Calculated properties

Task: estimate the TASK result for the (010) surface of P4N6O (Pnnm) (6.9 Å film).
Answer: E$_{vac}$ − E$_{CBM}$ 3.48 eV

Q: What does HISS give for Mg$_3$ScZr$_2$ (C2/m)?
A: The DOS near E$_F$ (about ±0.4 eV) is 0.708 states/eV per atom.